Calculated properties

Crystal  Symmetry  System  Theory  Remark  Transition level above valence band (0/-2) [eV]
Ga7AlAs8  F-43m  H on As's site, an ordered alloy, on the 16e site with 4 Ga neighbours at a mean 2.46 Å  G0W0 from r2SCAN + r2SCAN relaxation energies  spin-orbit coupling matters here, and is left out; not converged with the cell's size; not checked against measurements  1.27